First-principles data

Formula & Space group & Functional & Remark & Formation energy [eV/atom] \\
\hline
ordered Ge$_{0.8}$Si$_{0.2}$ & C2/m, monoclinic & r2SCAN+rVV10 & doubtful: it includes the strain energy of another functional's geometry & 0.01 \\